With r2SCAN molecular dynamics, we obtain for a primary knock-on arsenic atom in AlAs (aluminum arsenide) (#216) (144-atom cell, T = 0 K, struck atom bound to 4 Al atoms, initial momentum tilted about 3° from [111] and 68° from the direction of a bonding partner, Al atom 4.2 Å forward along the recoil axis at a lateral offset of 2.1 Å) (remark: not checked against measurements) a stored energy of the relaxed damage for a recoil energy of 14.3 eV of 5.15 eV and a stored energy of the relaxed damage for a recoil energy of 17.2 eV of 7.83 eV.

Calculations on a primary knock-on sulfur atom in WS$_2$ (tungsten disulfide) (2H polytype, bonded to 3 W, 150-atom supercell at 0 K, r2SCAN+rVV10 lattice, recoil along [0.8 -1 0.2 -0.14], 60° off a bond direction, passing 1.4 Å from the S atom 2.8 Å ahead, single trajectory at 14.3 eV recoil) with DFT (r2SCAN) (remark: not checked against measurements) yield a stored energy of the relaxed damage of 6.51 eV.

Calculations on a primary knock-on antimony atom in Sb$_2$Te$_3$ (antimony telluride) (tetradymite structure, 6-fold coordinated by Te, 140-atom supercell at 0 K, r2SCAN+rVV10 lattice constants, recoil ~3° from [11$\bar{2}$0] and 43° from a bond direction, impact parameter 0.2 Å with the Sb atom 4.3 Å ahead, single trajectory at 7.57 eV recoil energy) with HSE06 on r2SCAN geometries (remark: not checked against measurements) yield a stored energy of the relaxed damage of 2.06 eV.

With PBEsol on r2SCAN geometries, we obtain for a recoiling O atom in InGaZnO4 (layered, Ga/Zn-ordered structure, axes b < a < c, bonded to 3 In and 1 Zn, 182-atom cell at 0 K, kicked about 3° off [010], 43° from pointing at a bonded neighbour, on a line that passes 0.2 Å from the O atom 3.3 Å ahead, one trajectory after a recoil of 14.3 eV) (remark: not checked against measurements; may depend on the k-points and the cell's size) a stored energy of the relaxed damage of 4.94 eV.

Calculations on a primary knock-on sulfur atom in MoS$_2$ (molybdenum disulfide) (2H, PKA with 3 Mo neighbours, 150 atoms, T = 0 K, r2SCAN+rVV10 lattice, direction [-1 0.04 0.96 0.42], 4° from the closest bond vector, passing 0.2 Å from the Mo atom 2.4 Å ahead, one run with E$_{PKA}$ = 24.8 eV) with RPBE on r2SCAN geometries (remark: not checked against measurements) yield a stored energy of the relaxed damage of 5.89 eV.

With PBEsol on r2SCAN geometries, we obtain for a primary knock-on indium atom in ordered In$_{0.5}$Ga$_{0.5}$As (single 9.09 eV PKA trajectory in CuAu-ordered zinc blende, 144-atom cell, T = 0 K, struck atom bonded to 4 As, kicked about 3° off [$\bar{1}$$\bar{1}$$\bar{1}$] and 67° from the nearest bond, line passing 2.1 Å from the As atom 4.3 Å ahead) (remark: not checked against measurements) a stored energy of the relaxed damage of 4.10 eV.

With r2SCAN molecular dynamics, we obtain for a primary knock-on fluorine atom in AlF$_3$ (aluminum fluoride) (α-AlF$_3$ structure, struck atom bonded to 2 Al, 176-atom cell, T = 0 K, recoil about 3° off [0001] and 54° off the nearest bond vector, passing 0.8 Å from the F atom 4.1 Å ahead) (remark: not checked against measurements) a stored energy of the relaxed damage for a recoil energy of 15.7 eV of 5.45 eV and a stored energy of the relaxed damage for a recoil energy of 17.2 eV of 5.53 eV.